First-principles data

According to DFT-PBEsol, Mg2HgZnS4 in P3m1 (at 1 GPa) (remark: doubtful) has an ε(0) of 9.5.
At the r2SCAN+rVV10 level, CdHgSTe in Pmm2 shows a formation enthalpy of -0.44 eV/atom.